First-principles data

According to rev-vdW-DF2, TiMoSe4 (P-6m2) (cell parameters taken from WMoSe4) has a density of states within about 0.2 eV of the Fermi level of 0.240 states/eV per atom. At the GGA-PBEsol level, MgZnGeSb2 (P-6m2) (under an applied pressure of 0.5 GPa) shows a density of states within about 0.2 eV of the Fermi level of 0.380 states/eV per atom. At the r2SCAN meta-GGA level, LiYCu4 (F-43m) (-1.5% uniaxial strain along [110]) shows a density of states within about 0.2 eV of the Fermi level of 0.577 states/eV per atom. At the PW91 level, PtNi3Al4 (P4/mmm) (biaxially strained by +2% in the (100) plane) shows a density of states within about 0.2 eV of the Fermi level of 0.417 states/eV per atom. According to GGA-PBE, SrCaVO4 (I4mm) has a density of states within about 0.2 eV of the Fermi level of 0.306 states/eV per atom, a spin polarisation near the Fermi level of 83.42 % and a largest spin moment on one atom of 0.767 μB. At the GGA-PBEsol level, Ni6AuHg (P-6m2) shows a density of states within about 0.2 eV of the Fermi level of 1.413 states/eV per atom, a spin polarisation near the Fermi level of -65.52 % and a largest spin moment on one atom of 0.408 μB. At the revPBE level, BiPd (Pm-3m) shows a density of states within about 0.2 eV of the Fermi level of 0.395 states/eV per atom and a mean Fermi velocity of 10.19 10⁵ m/s. According to DFT-LDA, As2FeAlS6 (R3m) has a density of states within about 0.2 eV of the Fermi level of 0.492 states/eV per atom, a spin polarisation near the Fermi level of -48.80 % and a largest spin moment on one atom of 1.837 μB. According to DFT-LDA, a nanosheet of tantalum(IV) sulfide (TaS2) (under an in-plane biaxial strain of -1.6%) has a density of states within about 0.2 eV of the Fermi level of 0.688 states/eV per atom. At the r²SCAN+D4 level, CsCl-type LiAg shows a density of states within about 0.2 eV of the Fermi level of 0.272 states/eV per atom. According to GGA-PBEsol, CoPdSbAs (Pmm2) (+2.4% biaxial strain in the (001) plane, other dimensions held) (remark: doubtful: the k-mesh, or the interpolation on it, may be too coarse) has a density of states within about 0.2 eV of the Fermi level of 0.626 states/eV per atom. According to SCAN, Ni2Sn (P63/mmc) (at 10 GPa) has a density of states within about 0.2 eV of the Fermi level of 0.547 states/eV per atom. According to GGA-PBE, 1T-FeCl2 (P-3m1) (started as C2/m) has a density of states within about 0.2 eV of the Fermi level of 0.856 states/eV per atom, a mean Fermi velocity of 1.371 10⁵ m/s, a spin polarisation near the Fermi level of -100 % and a largest spin moment on one atom of 3.409 μB. Experimentally, FeCl2 (hexagonal, R-3m) has an ordered moment of 4.4 μB (for Fe, neutron diffraction). According to GGA-PBE, titanium digermanide (TiGe2) (I4/mmm) has a density of states within about 0.2 eV of the Fermi level of 0.925 states/eV per atom, a mean Fermi velocity of 4.216 10⁵ m/s and an energy relative to the Fddd structure of 164.7 meV/atom. At the GGA-PBE level, V3Mn (Cmmm) (+2.4% uniaxial deformation along [001]) shows a density of states within about 0.2 eV of the Fermi level of 1.013 states/eV per atom, an energy relative to the unstrained cell of 4.310 meV/atom and a uniaxial stress, positive in tension of 4.439 GPa. At the r²SCAN+rVV10 level, CaPb2Sb2 (I4/mmm) (at 4 GPa) shows a density of states within about 0.2 eV of the Fermi level of 0.387 states/eV per atom. According to revPBE, PdAu3In (P3m1) has a density of states within about 0.2 eV of the Fermi level of 0.356 states/eV per atom. According to GGA-PBE, layered perovskite Sr2RuO4 (I4/mmm) (+3% biaxial strain in the (100) plane) has a density of states within about 0.2 eV of the Fermi level of 0.465 states/eV per atom, a spin polarisation near the Fermi level of 3.52 % and a mean in-plane stress, positive in tension of 5.586 GPa. At the PBE+D3 level, Cu6InBi (Pmm2) shows a density of states within about 0.2 eV of the Fermi level of 0.275 states/eV per atom. According to GGA-PBEsol, Cs2TlMnF6 (Fm-3m) has a density of states within about 0.2 eV of the Fermi level of 0.342 states/eV per atom, a spin polarisation near the Fermi level of 100 % and a largest spin moment on one atom of 3.639 μB. At the GGA-PBEsol level, Zr2NbO6 (P-3m1) shows a density of states within about 0.2 eV of the Fermi level of 0.664 states/eV per atom. According to GGA-PBE, a nanosheet of HfVSe4 (+1% uniaxial strain along the shortest lattice vector) has a density of states within about 0.2 eV of the Fermi level of 0.442 states/eV per atom, a spin polarisation near the Fermi level of 77.04 % and a largest spin moment on one atom of 1.208 μB. According to GGA-PBE, nickel monoarsenide (NiAs) (Fm-3m) has a density of states within about 0.2 eV of the Fermi level of 0.644 states/eV per atom and an energy relative to the P63/mmc structure of 252.9 meV/atom. According to PW91, Hf2ZrCN2 (Imm2) has a density of states within about 0.2 eV of the Fermi level of 0.268 states/eV per atom.